Simulation summary

When Fe3Pt (I4/mmm) is calculated with DFT (r2SCAN), the mean atoms-in-molecules (AIM) charge on Fe is 0.43 e and the mean atoms-in-molecules (AIM) charge on Pt is -1.28 e.
We ran GW (G0W0 from r²SCAN) on Ca3Ga2N4 (C2/c) and found that its computed VBM–CBM gap is 3.42 eV.
When Cu2MoO12Sr4W (P4/m) is calculated with hybrid DFT (HSE06), the computed band gap with SOC is 3.12 eV.
When NaPaPtS3 (Cmcm) is calculated with DFT (r2SCAN), the electron effective mass m* is 11.00 m_e.
We ran DFT (r2SCAN) on Cu2FeInTe4 (I-4) and found that its Curie–Weiss temperature is -474 K.
When La6Pt4Sn (Cmcm) is calculated with DFT (r2SCAN), the formation enthalpy is -1.10 eV/atom.
We ran hybrid DFT (HSE06) on AlCrF6 (R-3) and found that its largest sphere-integrated Cr moment magnitude is 2.44 μ_B.
When Tl3UF7 (Cm) is calculated with r²SCAN+U, the occupation n_6s per Tl atom is 1.8, the occupied Tl 6s band centre relative to the VBM is -3.84 eV, the occupation n_6p per Tl atom is 0.4, the occupied Tl 6p band centre relative to the VBM is -4.79 eV, the occupation n_6d per U atom is 1.2 and the occupied U 6d band centre relative to the VBM is -5.64 eV.
When AuF8Na2 (C2/m) is calculated with DFT (r2SCAN), the formation enthalpy is -1.69 eV/atom.
We ran DFT (r2SCAN) on Al16Ni3Sc4 (P4/mmm) and found that its electric field gradient (EFG) Vzz at scandium nuclei is 1.41 ×10²¹ V/m², its electric field gradient asymmetry η at the scandium nucleus is 0.76, its absolute value of eQV_zz/h at the scandium nucleus is 7.48 MHz and its highest pure quadrupole resonance frequency of scandium is 1.50 MHz.
We ran r²SCAN+rVV10 on rock-salt LaSb (Fm-3m) and found that its single-crystal elastic constant C11 is 140 GPa, its single-crystal elastic constant C12 is 15.9 GPa and its single-crystal elastic constant C44 is 21.8 GPa.
We ran DFT (r2SCAN) on Fe2Sc3B2N3 (I4/mmm) and found that its formation enthalpy is -1.31 eV/atom.
When FO5TiTlW (Ima2) is calculated with r²SCAN shifted to the HSE06 gap, the refractive index in the long-wavelength limit is 2.16, the optical permittivity ε_opt is 4.66, the RI at 589 nm is 2.25, the birefringence Δn at long wavelengths is 0.200, the refractive-index anisotropy at 589 nm is 0.232 and the Abbe number (νd) is 18.
We ran r²SCAN+rVV10 on AsGeSe2Th4 (P2/m) and found that its occupation n_6d per Th atom is 2.7, its mean energy of the filled thorium 6d states measured from the Fermi level is -3.06 eV, its occupation n_5f per Th atom is 0.6, its mean energy of the filled thorium 5f states measured from the Fermi level is -1.80 eV, its occupation n_4s per Ge atom is 1.2 and its mean energy of the filled germanium 4s states measured from the Fermi level is -8.39 eV.
We ran DFT (r2SCAN) on GePt8 (I4/mmm) (remark: metallic, and in good metals electrons carry most of the heat) and found that its Pugh's ratio B/G is 5.34, its longitudinal wave speed cL is 4.01 km s⁻¹, its transverse speed of sound is 1.55 km s⁻¹, its average sound velocity is 1.76 km s⁻¹, its θ_Debye is 211 K and its lower limit of lattice thermal conductivity is 0.64 W m⁻¹ K⁻¹.
When Fe4Ni15Rh (P4/mmm) is calculated with DFT (r2SCAN), the magnetic moment per atom is 1.23 μB/atom.